Computed values

Task: estimate the ωB97M-V/SMD//B3LYP-D4 result for the aqueous cleavage of the Si-O bond of Si(OH)2-O in the ring Si(OH)2O(SiH2O)4 (a cluster model of SiO2) by HF2⁻ with NH4⁺ (associative mechanism, 3 additional explicit waters, preformed etchant complex at 1 mol/L) (remark: this method missed its lab check; in ωB97M-V/SMD it lies below a neighboring minimum, so is no barrier from that side).
Answer: G_rel of the 2nd TS (H transfer, 25 °C, reference: reactants at infinite separation) 28.9 kJ mol⁻¹

Task: estimate the LC-ωPBE-D3(BJ)/SMD//B3LYP-D4 result for the aqueous cleavage of the Sn-O bond of Sn(CH3)2(OH)-OSn(OH)2CH3 (a cluster model of a tin-oxo resist) by F⁻ (3 extra explicit H2O, [etchant] = 1 M, incoming ligand coordinates to the metal first) (remark: this method missed its lab check; no saddle was found, so a constrained structure stands in for it; includes the metal's uptake of water; the metal may hold too few waters; forms with a further bridge, which can be much lower, were left out).
Answer: ΔG_TS2 relative to the free reactants (Sn-O breaking, T = 25 °C) 26.5 kJ mol⁻¹

Task: estimate the ωB97M-V/SMD//B3LYP-D4 result for the H₃O⁺-promoted hydrolysis of the Si–N bond of the Si3N4 model cluster Si(NH₂)₃-NH₂ in water (4 additional explicit water molecules, 1 M etchant, associative mechanism) (remark: this method missed its lab check; in ωB97M-V/SMD it lies below a neighboring minimum, so is no barrier from that side).
Answer: G_rel of the 2nd TS (H transfer, 25 °C, reference: reactants at infinite separation) -20.2 kJ mol⁻¹ and ΔG(TS3, 2 H transfers) vs. separated reactants at 25 °C -14.2 kJ mol⁻¹

Task: estimate the PBE0-D3(BJ)/SMD//B3LYP-D4 result for aqueous-phase scission of the scandium–oxygen bond in Sc(OH)₂(H₂O)-OSc(OH)₂(H₂O) (a molecular model for Sc₂O₃) by H₂O₂ (whose oxygen–oxygen bond stays intact) (3 extra explicit H2O, [etchant] = 1 M, incoming ligand coordinates to the metal first) (remark: this method missed its lab check; in ωB97M-V/SMD it lies below a neighboring minimum, so is no barrier from that side; includes the metal's uptake of water; the metal may hold too few waters; forms with a further bridge, which can be much lower, were left out).
Answer: G_rel of the 2nd TS (H transfer, 25 °C, reference: reactants at infinite separation) -62.4 kJ mol⁻¹

Q: What does ωB97M-V/SMD//B3LYP-D4 give for the aqueous cleavage of the Si-Sn bond of SiH2(OH)-SnH3 (a cluster model of SiGeSn) by HF2⁻ (3 further explicit waters, etchant at 1 mol/L, associative path) (remark: this method missed its lab check; in ωB97M-V/SMD it lies below a neighboring minimum, so is no barrier from that side)?
A: The ΔG_TS2 relative to the free reactants (Si-Sn breaking, T = 25 °C) is 24.3 kJ mol⁻¹ and the G_rel of the 4th TS (H transfer, 25 °C, zero at separated reactants) is -12.1 kJ mol⁻¹.

Q: What does PBE0-D3(BJ)/SMD//B3LYP-D4 give for Si–N bond cleavage in the silicon nitride cluster model SiH(OH)₂-NHSiH₃ by two HF molecules in aqueous solution (associative mechanism, 3 additional explicit waters, preformed etchant complex at 1 mol/L) (remark: this method missed its lab check; in ωB97M-V/SMD it lies below a neighboring minimum, so is no barrier from that side)?
A: The ΔG_TS2 relative to the free reactants (Si-N breaking, T = 25 °C) is -8.9 kJ mol⁻¹.

Task: estimate the LC-ωPBE-D3(BJ)/SMD//B3LYP-D4 result for silicon–bromine bond cleavage by HF in aqueous media on a halogen-etched silicon surface modeled as a Si(SiH₃)₃–Br cluster (6 additional explicit water molecules, 1 M etchant, associative mechanism) (remark: this method missed its lab check; in ωB97M-V/SMD it lies below a neighboring minimum, so is no barrier from that side).
Answer: Gibbs energy ΔG at 25 °C of transition state 2 (2 hydrogen transfers) referenced to infinitely separated reactants -1.9 kJ mol⁻¹

Task: estimate the r2SCAN-D4/SMD//B3LYP-D4 result for the ring-opening reaction between aqueous H₂F₃⁻ and the strained-SiO₂ model compound Si(OH)₂O(SiH₂O) via Si–O scission at Si(OH)₂-O (3 additional explicit water molecules, 1 M etchant, associative mechanism) (remark: this method missed its lab check; in ωB97M-V/SMD it lies below a neighboring minimum, so is no barrier from that side).
Answer: free energy of the second transition state (Si–O bond breaking and hydrogen transfer) with respect to the isolated reactants at 25 °C -43.2 kJ mol⁻¹